First-principles data

Q: What does HSE06 (relaxed in HSE06) give for single hydrogen atom at an oxygen vacancy site in amorphous In-Ga-Zn oxide, cation ratio In:Ga:Zn = 3:1:1 (20 sampled sites that can trap electrons, Fermi level at the conduction band minimum) (remark: a learned potential made the glass; not checked against measurements)?
A: The share of sites whose stable charge is +1 is 100 %.